Task: estimate the LAK on r2SCAN geometries result for an O atom (of a hydroxyl; neighbours Ga at 1.94 Å (which has 4 O), Zn at 2.08 Å (4 O), Zn at 2.11 Å (4 O); H at 0.986 Å; 0.99 Å from the defect) at interstitial H (charge +1; as a hydroxyl; nearest metals Zn at 2.5 Å, Ga at 2.5 Å, Zn at 2.5 Å, Ga at 2.7 Å and Zn at 3.0 Å) in InGaZnO$_4$ (amorphous, low density, 5.53 g/cm³) (remark: such values missed their lab check; a learned potential made the glass).
Answer: C_Q (e²qQ/h) of ¹⁷O -5.58 MHz and asymmetry η$_Q$ of the quadrupole coupling tensor 0.55